Calculations on LaNiGe<sub>2</sub> (R-3m, #166) with r2SCAN yield a basal-plane resistivity scaling figure of merit (ρ<sub>0λ</sub>) of 19.47 10⁻¹⁶ Ω m² and a product of resistivity and electron mean free path along the c direction of 19.48 10⁻¹⁶ Ω m². With r2SCAN, we obtain for LaScS2 (R-3m) (on the lattice of LaYS2) a basal-plane resistivity scaling figure of merit (ρ<sub>0λ</sub>) of 14.66 10⁻¹⁶ Ω m² and a product of resistivity and electron mean free path along the c direction of 11.29 10⁻¹⁶ Ω m². Calculations on TiAuSi<sub>2</sub> (P4/mmm, #123) with r2SCAN yield a basal-plane resistivity scaling figure of merit (ρ<sub>0λ</sub>) of 11.93 10⁻¹⁶ Ω m² and a product of resistivity and electron mean free path along the c direction of 10.13 10⁻¹⁶ Ω m². With PBEsol, we obtain for Hf<sub>5</sub>W (P4/mmm, #123) a basal-plane resistivity scaling figure of merit (ρ<sub>0λ</sub>) of 5.949 10⁻¹⁶ Ω m², a product of resistivity and electron mean free path along the c direction of 18.57 10⁻¹⁶ Ω m², a ν (Hill average) of 0.330, an aggregate compressional wave velocity V<sub>P</sub> of 3.551 km/s, a transverse wave speed c<sub>T</sub> in a polycrystalline solid of 1.790 km/s and a Θ<sub>D</sub> (elastic) of 218.6 K. With N12, we obtain for IrRh (P4/mmm, #123) a basal-plane resistivity scaling figure of merit (ρ<sub>0λ</sub>) of 3.598 10⁻¹⁶ Ω m² and a product of resistivity and electron mean free path along the c direction of 3.755 10⁻¹⁶ Ω m². With r2SCAN, we obtain for MoIr (P-6m2, #187) a basal-plane resistivity scaling figure of merit (ρ<sub>0λ</sub>) of 6.102 10⁻¹⁶ Ω m² and a product of resistivity and electron mean free path along the c direction of 5.771 10⁻¹⁶ Ω m². With PBEsol, we obtain for Ru<sub>3</sub>Ir (P-6m2, #187) a basal-plane resistivity scaling figure of merit (ρ<sub>0λ</sub>) of 5.032 10⁻¹⁶ Ω m², a product of resistivity and electron mean free path along the c direction of 5.707 10⁻¹⁶ Ω m² and a total-energy difference E − E_P63/mmc of 24.71 meV atom⁻¹. Calculations on TiWGeSi3 (P4mm) with PBEsol yield a basal-plane resistivity scaling figure of merit (ρ<sub>0λ</sub>) of 12.44 10⁻¹⁶ Ω m², a product of resistivity and electron mean free path along the c direction of 20.46 10⁻¹⁶ Ω m², a ν (Hill average) of 0.196, an aggregate compressional wave velocity V<sub>P</sub> of 6.835 km/s, a transverse wave speed c<sub>T</sub> in a polycrystalline solid of 4.205 km/s and a Θ<sub>D</sub> (elastic) of 573.3 K. With r2SCAN, we obtain for BePd<sub>2</sub> (I4/mmm, #139) a basal-plane resistivity scaling figure of merit (ρ<sub>0λ</sub>) of 8.872 10⁻¹⁶ Ω m² and a product of resistivity and electron mean free path along the c direction of 10.05 10⁻¹⁶ Ω m². With r2SCAN, we obtain for Zn<sub>2</sub>Si (P-3m1, #164) (at the lattice parameters of Zn<sub>2</sub>Ga) a basal-plane resistivity scaling figure of merit (ρ<sub>0λ</sub>) of 6.375 10⁻¹⁶ Ω m² and a product of resistivity and electron mean free path along the c direction of 8.996 10⁻¹⁶ Ω m². Calculations on LuZrPSe (R3m, #160) (at the lattice parameters of ScZrPSe) with PBEsol yield a basal-plane resistivity scaling figure of merit (ρ<sub>0λ</sub>) of 34.61 10⁻¹⁶ Ω m² and a product of resistivity and electron mean free path along the c direction of 69.69 10⁻¹⁶ Ω m². Calculations on PtAu<sub>2</sub>In (P4/mmm, #123) with r2SCAN yield a basal-plane resistivity scaling figure of merit (ρ<sub>0λ</sub>) of 9.213 10⁻¹⁶ Ω m² and a product of resistivity and electron mean free path along the c direction of 10.15 10⁻¹⁶ Ω m². With r2SCAN+D3(BJ), we obtain for V<sub>2</sub>Sn (I4/mmm, #139) a basal-plane resistivity scaling figure of merit (ρ<sub>0λ</sub>) of 12.80 10⁻¹⁶ Ω m² and a product of resistivity and electron mean free path along the c direction of 12.62 10⁻¹⁶ Ω m². Calculations on ScW (P4/nmm) (on the lattice of TiW) with PBEsol yield a basal-plane resistivity scaling figure of merit (ρ<sub>0λ</sub>) of 8.510 10⁻¹⁶ Ω m² and a product of resistivity and electron mean free path along the c direction of 15.34 10⁻¹⁶ Ω m². Calculations on Sr2MgCu (P4mm) with r2SCAN yield a basal-plane resistivity scaling figure of merit (ρ<sub>0λ</sub>) of 22.08 10⁻¹⁶ Ω m² and a product of resistivity and electron mean free path along the c direction of 17.34 10⁻¹⁶ Ω m². Calculations on V2Cu2C (R-3m) with PBEsol yield a basal-plane resistivity scaling figure of merit (ρ<sub>0λ</sub>) of 10.13 10⁻¹⁶ Ω m², a product of resistivity and electron mean free path along the c direction of 11.25 10⁻¹⁶ Ω m², a ν (Hill average) of 0.368, an aggregate compressional wave velocity V<sub>P</sub> of 5.902 km/s, a transverse wave speed c<sub>T</sub> in a polycrystalline solid of 2.695 km/s and a Θ<sub>D</sub> (elastic) of 402.8 K. Calculations on SrNiCuSi (R3m, #160) with PBEsol yield a basal-plane resistivity scaling figure of merit (ρ<sub>0λ</sub>) of 9.601 10⁻¹⁶ Ω m², a ν (Hill average) of 0.295, an aggregate compressional wave velocity V<sub>P</sub> of 4.889 km/s, a transverse wave speed c<sub>T</sub> in a polycrystalline solid of 2.637 km/s and a Θ<sub>D</sub> (elastic) of 331.3 K. With PBEsol, we obtain for BaPdGa<sub>3</sub> (I4mm, #107) a basal-plane resistivity scaling figure of merit (ρ<sub>0λ</sub>) of 10.91 10⁻¹⁶ Ω m², a product of resistivity and electron mean free path along the c direction of 20.85 10⁻¹⁶ Ω m², a ν (Hill average) of 0.307, an aggregate compressional wave velocity V<sub>P</sub> of 3.885 km/s, a transverse wave speed c<sub>T</sub> in a polycrystalline solid of 2.050 km/s and a Θ<sub>D</sub> (elastic) of 246.3 K. Calculations on TiZnGa<sub>2</sub> (P4/mmm, #123) with r2SCAN yield a basal-plane resistivity scaling figure of merit (ρ<sub>0λ</sub>) of 14.61 10⁻¹⁶ Ω m² and a product of resistivity and electron mean free path along the c direction of 14.17 10⁻¹⁶ Ω m². Calculations on BaAgN<sub>2</sub> (P4/mmm, #123) (at the lattice parameters of BaAgO<sub>2</sub>) with r2SCAN yield a basal-plane resistivity scaling figure of merit (ρ<sub>0λ</sub>) of 7.552 10⁻¹⁶ Ω m² and a product of resistivity and electron mean free path along the c direction of 12.09 10⁻¹⁶ Ω m². Calculations on AlPt2Ga (I4/mmm) with WC yield a basal-plane resistivity scaling figure of merit (ρ<sub>0λ</sub>) of 8.074 10⁻¹⁶ Ω m² and a product of resistivity and electron mean free path along the c direction of 7.920 10⁻¹⁶ Ω m². Calculations on LaSc<sub>2</sub>N (R-3m, #166) (at the lattice parameters of YSc<sub>2</sub>N) with PBEsol yield a basal-plane resistivity scaling figure of merit (ρ<sub>0λ</sub>) of 8.249 10⁻¹⁶ Ω m² and a product of resistivity and electron mean free path along the c direction of 17.41 10⁻¹⁶ Ω m². Calculations on NbRhCu (I4mm, #107) with r2SCAN yield a basal-plane resistivity scaling figure of merit (ρ<sub>0λ</sub>) of 12.84 10⁻¹⁶ Ω m² and a product of resistivity and electron mean free path along the c direction of 12.68 10⁻¹⁶ Ω m². Calculations on Hf<sub>2</sub>NbGe (P4/mmm, #123) with PBEsol yield a basal-plane resistivity scaling figure of merit (ρ<sub>0λ</sub>) of 10.35 10⁻¹⁶ Ω m², a ν (Hill average) of 0.326, an aggregate compressional wave velocity V<sub>P</sub> of 4.243 km/s, a transverse wave speed c<sub>T</sub> in a polycrystalline solid of 2.155 km/s and a Θ<sub>D</sub> (elastic) of 272.5 K. Calculations on BaPtZnAl<sub>2</sub> (I4mm, #107) with PBEsol yield a basal-plane resistivity scaling figure of merit (ρ<sub>0λ</sub>) of 9.429 10⁻¹⁶ Ω m², a product of resistivity and electron mean free path along the c direction of 20.33 10⁻¹⁶ Ω m², a ν (Hill average) of 0.346, an aggregate compressional wave velocity V<sub>P</sub> of 3.717 km/s, a transverse wave speed c<sub>T</sub> in a polycrystalline solid of 1.802 km/s and a Θ<sub>D</sub> (elastic) of 218.0 K. With PBEsol, we obtain for Hf2V3Pt (R-3m) a basal-plane resistivity scaling figure of merit (ρ<sub>0λ</sub>) of 13.01 10⁻¹⁶ Ω m², a product of resistivity and electron mean free path along the c direction of 20.94 10⁻¹⁶ Ω m², a ν (Hill average) of 0.313, an aggregate compressional wave velocity V<sub>P</sub> of 4.955 km/s, a transverse wave speed c<sub>T</sub> in a polycrystalline solid of 2.586 km/s and a Θ<sub>D</sub> (elastic) of 342.5 K. With SG4, we obtain for BaAuIn (P-6m2) a basal-plane resistivity scaling figure of merit (ρ<sub>0λ</sub>) of 16.75 10⁻¹⁶ Ω m² and a product of resistivity and electron mean free path along the c direction of 14.37 10⁻¹⁶ Ω m². With PBEsol, we obtain for BaCdTe2 (I-4m2) (on the lattice of BaCuTe2) a basal-plane resistivity scaling figure of merit (ρ<sub>0λ</sub>) of 63.33 10⁻¹⁶ Ω m² and a product of resistivity and electron mean free path along the c direction of 43.58 10⁻¹⁶ Ω m². With r2SCAN, we obtain for Y<sub>2</sub>InP (R-3m, #166) a basal-plane resistivity scaling figure of merit (ρ<sub>0λ</sub>) of 17.87 10⁻¹⁶ Ω m² and a product of resistivity and electron mean free path along the c direction of 25.22 10⁻¹⁶ Ω m². With r2SCAN, we obtain for TiVC2 (R-3m) a basal-plane resistivity scaling figure of merit (ρ<sub>0λ</sub>) of 10.66 10⁻¹⁶ Ω m² and a product of resistivity and electron mean free path along the c direction of 9.612 10⁻¹⁶ Ω m². Calculations on D022 VNi<sub>3</sub> with PBEsol yield a basal-plane resistivity scaling figure of merit (ρ<sub>0λ</sub>) of 11.96 10⁻¹⁶ Ω m² and a product of resistivity and electron mean free path along the c direction of 11.33 10⁻¹⁶ Ω m². Calculations on BaCuGa<sub>3</sub> (I4mm, #107) with PBEsol yield a basal-plane resistivity scaling figure of merit (ρ<sub>0λ</sub>) of 10.96 10⁻¹⁶ Ω m², a product of resistivity and electron mean free path along the c direction of 19.72 10⁻¹⁶ Ω m², a ν (Hill average) of 0.266, an aggregate compressional wave velocity V<sub>P</sub> of 4.020 km/s, a transverse wave speed c<sub>T</sub> in a polycrystalline solid of 2.270 km/s and a Θ<sub>D</sub> (elastic) of 274.2 K.